First-principles data

| Crystal | Symmetry | Case | Method | Result |
|---|---|---|---|---|
| Pt₂Se₃ | #166 | (0001)-plane biaxial strain: -2% | rev-vdW-DF2 | density of states within about 0.2 eV of the Fermi level 0.283 states/eV per atom; energy relative to the unstrained cell 9.115 meV/atom; mean in-plane stress, positive in tension -3.595 GPa |
| PtHf₂Te₆ | #148 | - | rev-vdW-DF2 | density of states within about 0.2 eV of the Fermi level 0.391 states/eV per atom; shear modulus (Hill average) 12.49 GPa; Young's modulus (Hill average) 32.20 GPa; elastic constant C11 56.93 GPa; elastic constant C12 22.70 GPa; elastic constant C13 13.57 GPa |